{"compound": "Co2Ni2GeSi", "space_group": "P-6m2, hexagonal", "system": "on the lattice of Pd2Ni2GeSi", "method": "PBE", "mean distance to the closest neighbouring atom [Å]": 2.437, "mean distance d_avg of the 14 nearest atoms from the Co site [Å]": 2.731}
{"compound": "MgSnO2", "space_group": "P21/m", "system": "+1% uniaxial strain along [010], other dimensions held", "method": "PBEsol", "mean distance to the closest neighbouring atom [Å]": 2.039, "shortest bond length from Mg to its first coordination sphere [Å]": 1.998, "longest Mg bond length in the first coordination shell [Å]": 2.022}
{"compound": "Zn3S2Se", "space_group": "I-4m2, tetragonal", "system": "-1.5% biaxial strain in the (001) plane, other dimensions held", "method": "r2SCAN", "mean distance to the closest neighbouring atom [Å]": 2.335, "shortest bond length from Zn to its first coordination sphere [Å]": 2.321, "longest Zn bond length in the first coordination shell [Å]": 2.407}
{"compound": "Te2SnO6", "space_group": "P21/c", "system": "on the lattice of Te2TiO6", "method": "PBEsol", "mean distance to the closest neighbouring atom [Å]": 1.918, "mean distance d_avg of the 6 nearest atoms from the Sn site [Å]": 2.056}
{"compound": "Nb6AlSb", "space_group": "Pm-3, cubic", "system": "+1.5% uniaxial strain along [111], other dimensions held", "method": "PBE", "mean distance to the closest neighbouring atom [Å]": 2.673, "shortest bond length from Sb to its first coordination sphere [Å]": 2.960, "longest Sb bond length in the first coordination shell [Å]": 2.960}
{"compound": "Ba2HfO4", "space_group": "I4/mmm, tetragonal", "system": "-3% uniaxial strain along [001], other dimensions held", "method": "PBEsol", "mean distance to the closest neighbouring atom [Å]": 2.203, "shortest bond length from O to its first coordination sphere [Å]": 2.062, "longest O bond length in the first coordination shell [Å]": 2.072}
{"compound": "HfZrO4", "space_group": "Pmmn, orthorhombic", "system": "+1.6% biaxial strain in the (001) plane, other dimensions held", "method": "PBE", "mean distance to the closest neighbouring atom [Å]": 2.085, "shortest bond length from O to its first coordination sphere [Å]": 2.080, "longest O bond length in the first coordination shell [Å]": 2.090}
{"compound": "Mg2CdZn5Se8", "space_group": "R3m, rhombohedral", "system": "-3% biaxial strain in the (0001) plane, other dimensions held", "method": "PBE", "mean distance to the closest neighbouring atom [Å]": 2.469, "shortest bond length from Cd to its first coordination sphere [Å]": 2.589, "longest Cd bond length in the first coordination shell [Å]": 2.619}
{"compound": "Ti2SiPb", "space_group": "P-6m2, hexagonal", "system": "on the lattice of Ti2SiGe", "method": "PBEsol", "mean distance to the closest neighbouring atom [Å]": 2.510, "mean distance d_avg of the 6 nearest atoms from the Pb site [Å]": 2.728}
{"compound": "C", "space_group": "Ia-3", "system": "+2.4% biaxial strain in the (110) plane, other dimensions held", "method": "r2SCAN", "mean distance to the closest neighbouring atom [Å]": 1.460, "shortest bond length from C to its first coordination sphere [Å]": 1.454, "longest C bond length in the first coordination shell [Å]": 1.672}
{"compound": "TaRuO4", "space_group": "Cmmm, orthorhombic", "system": "on the lattice of TaNbO4", "method": "PBE", "mean distance to the closest neighbouring atom [Å]": 2.034, "mean distance d_avg of the 6 nearest atoms from the Ru site [Å]": 2.088}
{"compound": "ScBa2NbO6", "space_group": "P4/mmm, tetragonal", "system": "+4.5% biaxial strain in the (001) plane, other dimensions held", "method": "PBEsol", "mean distance to the closest neighbouring atom [Å]": 2.224, "shortest bond length from Nb to its first coordination sphere [Å]": 1.929, "longest Nb bond length in the first coordination shell [Å]": 2.142}
{"compound": "IrCo2Ni", "space_group": "Pmmm, orthorhombic", "system": "+3.6% shear strain between [010] and [001]", "method": "PBE", "remark": "not the ground state", "mean distance to the closest neighbouring atom [Å]": 2.493, "shortest bond length from Ni to its first coordination sphere [Å]": 2.498, "longest Ni bond length in the first coordination shell [Å]": 2.584}
{"compound": "CdF2", "system": "sheet, +1.6% uniaxial strain along a shortest lattice vector", "method": "PBE", "mean distance to the closest neighbouring atom [Å]": 2.264, "vertical distance between the top and bottom atoms [Å]": 1.979, "shortest bond length from F to its first coordination sphere [Å]": 2.264, "longest F bond length in the first coordination shell [Å]": 2.290, "lateral strain ε_lat (in-plane) [%]": -0.594}
{"compound": "TiNb2TaC4", "space_group": "P2/m", "system": "+4.5% uniaxial strain along [100], other dimensions held", "method": "r2SCAN", "mean distance to the closest neighbouring atom [Å]": 2.232, "shortest bond length from Nb to its first coordination sphere [Å]": 2.248, "longest Nb bond length in the first coordination shell [Å]": 2.301}
{"compound": "ZrW2N3", "space_group": "I4/mmm", "system": "on the lattice of ZrTi2N3", "method": "PBEsol", "mean distance to the closest neighbouring atom [Å]": 2.114, "mean distance d_avg of the 6 nearest atoms from the W site [Å]": 2.159}
{"compound": "ZrTaGe2", "space_group": "Pmm2, orthorhombic", "system": "on the lattice of TiTaGe2", "method": "PBEsol", "mean distance to the closest neighbouring atom [Å]": 2.698, "mean distance d_avg of the 12 nearest atoms from the Zr site [Å]": 2.852}
{"compound": "CuGaSSe", "system": "sheet", "method": "PBE", "mean distance to the closest neighbouring atom [Å]": 2.353, "vertical distance between the top and bottom atoms [Å]": 3.954, "lattice parameter along the a axis [Å]": 3.838, "mean distance d_avg of the 4 nearest atoms from the Cu site [Å]": 2.309}
{"compound": "Pt2Ge", "space_group": "P63/mmc, hexagonal", "system": "on the lattice of Co2Ge", "method": "PBE", "mean distance to the closest neighbouring atom [Å]": 2.374, "average first-shell bond length around the Pt site [Å]": 2.569}
{"compound": "MgLaTl", "space_group": "P-62m", "system": "+1.6% uniaxial strain along [11-20], other dimensions held", "method": "PBEsol", "mean distance to the closest neighbouring atom [Å]": 3.114, "shortest bond length from Mg to its first coordination sphere [Å]": 2.999, "longest Mg bond length in the first coordination shell [Å]": 3.765}
{"compound": "PtPdGeSi", "space_group": "Pmc21, orthorhombic", "system": "on the lattice of PtNiGeSi", "method": "PBE", "mean distance to the closest neighbouring atom [Å]": 2.416, "mean distance d_avg of the 10 nearest atoms from the Pd site [Å]": 2.634}
{"compound": "InBiTe", "space_group": "P3m1, trigonal", "system": "on the lattice of InBiSe", "method": "PBEsol", "mean distance to the closest neighbouring atom [Å]": 2.977, "mean distance d_avg of the 6 nearest atoms from the Te site [Å]": 3.037}
{"compound": "BiSbSeTe2", "space_group": "Pm", "system": "+4.5% shear strain between [010] and [100]", "method": "PBE+D3(BJ)", "mean distance to the closest neighbouring atom [Å]": 2.951, "shortest bond length from Te to its first coordination sphere [Å]": 2.958, "longest Te bond length in the first coordination shell [Å]": 3.158}
{"compound": "In2AlGaAs4", "space_group": "Pm, monoclinic", "system": "+1.5% uniaxial strain along [100], other dimensions held", "method": "PBEsol", "mean distance to the closest neighbouring atom [Å]": 2.510, "shortest bond length from Al to its first coordination sphere [Å]": 2.465, "longest Al bond length in the first coordination shell [Å]": 2.486}